{"compound": "FeCu2Ga4", "space_group": "I4/mmm", "system": "biaxial ε∥ = -3%, (100) plane", "method": "r2SCAN", "volume [Å³ per atom]": 13.3}